{"compound": "α-cristobalite SiO2(101) surface with 4.9 single silanol groups per nm²", "system": "band of the Si-O stretch of OH bonded to Si (mixed with the motion of the slab's own bonds; the higher in wavenumber of 2 such; one mode per cell) at the reacting site after the step O-HfI3* + H2S → O-HfI2(SH)* + HI (earlier: HfI4 binds at O-H and loses I as HI), 1.6 nm² cell", "method": "r²SCAN+rVV10", "remark": "the product may have lower forms", "average length of the stretching bonds [Å]": 1.612, "bond-parallel Cartesian force constant k∥ between the two bonded atoms [eV/Å²]": 29.6, "proportion of the band due to the named motion [%]": 78}
{"compound": "clean (110) surface of molybdenum", "system": "band of the C-C stretch of CH bonded to two C and two Mo (mixed with the bend of CH bonded to two C and three Mo; bend of CH bonded to two C and two Mo; one mode per cell) at the reacting site after the step Pt(MeCp)Me3 → Pt(MeCp)Me2* + Me*, 1.1 nm² cell", "method": "r²SCAN+rVV10", "remark": "other bonds also changed, which the equation doesn't show; the product may have lower forms", "average length of the stretching bonds [Å]": 1.525, "bond-parallel Cartesian force constant k∥ between the two bonded atoms [eV/Å²]": 13.2, "proportion of the band due to the named motion [%]": 29}
{"compound": "β-Si3N4(0001) with 6.0 NH2 and 6.0 NH per nm²", "system": "band of the antisymmetric Si-N stretch of NH bonded to two Si (one mode per cell) at the reacting site after the step Mo(CO)6 → Mo(CO)5* + CO, 1.5 nm² cell", "method": "rev-vdW-DF2", "remark": "the product may have lower forms", "average length of the stretching bonds [Å]": 1.717}
{"compound": "a-InGaZnO4 (6.9 OH/nm²)", "system": "band of the O-H stretch of weakly hydrogen-bonded OH bonded to Ga (one mode per cell) at the reacting site before the step O-GaMe2* + H2O → O-GaMe(OH)* + CH4 (earlier: GaMe3 binds at O-H and loses Me as CH4), 1.2 nm² cell", "method": "r²SCAN+rVV10", "remark": "one small patch, and a learned potential made the glass", "average length of the stretching bonds [Å]": 0.969, "bond-parallel Cartesian force constant k∥ between the two bonded atoms [eV/Å²]": 47.3, "hydrogen-bonded H···O separation [Å]": 2.31}
{"compound": "clean (0001) surface of ruthenium", "system": "band of the Al-C stretch of CH3 bonded to Al (one mode per cell) at the reacting site after the step AlMe2(OiPr) → AlMe(OiPr)* + Me*, 1.0 nm² cell", "method": "rev-vdW-DF2", "remark": "the product may have lower forms", "average length of the stretching bonds [Å]": 1.968}
{"compound": "otherwise H-passivated Si(001)-(2×1) surface", "system": "band of the O-H stretch of OH bonded to Si (one mode per cell) at the reacting site after the step H2O(g) → OH* + H* (at the two atoms of one dimer (bare Si and bare Ge)), 2.4 nm² cell", "method": "rev-vdW-DF2", "remark": "the product may have lower forms", "average length of the stretching bonds [Å]": 0.972}